{"compound": "lithium hexafluoroplumbate (Li2PbF6)", "space_group": "P-31m, no. 162", "method": "r2SCAN meta-GGA", "average κL at room temperature [W/m·K]": 4.144, "κL (⊥ c, 300 K) [W/m·K]": 3.805, "c-axis lattice thermal conductivity at room temperature [W/m·K]": 4.821, "average κL at room temperature (isotopically pure) [W/m·K]": 4.149}